DFT results

compound & case & theory & result \\
\hline
Hf$_{0.5}$Zr$_{0.5}$O$_{2}$:Lu (Pca2₁, 6.25% cation-site substitution, 1.56% of O sites vacant for charge balance) & (111)-oriented film at -2% epitaxial strain, biaxial, one Hf$_{15}$Zr$_{15}$Lu$_{2}$O$_{63}$ special quasirandom structure, uniform switching through the t-phase & r2SCAN+rVV10 & volume per cation site (at the transition state) 33.28 Å³; calculated band gap (at the transition state) 4.16 eV \\
Mg and W co-doped wurtzite AlN (6.25% and 2.08% of cation sites, respectively) & σ = 0, Al$_{44}$Mg$_{3}$WN$_{48}$ SQS (one configuration), lowest path found for P reversal of 48 f.u., no constraint on the path & r2SCAN+rVV10 & volume per cation site (at the transition state) 21.54 Å³; c/a ratio (at the transition state) 1.606; calculated band gap (at the transition state) 2.10 eV \\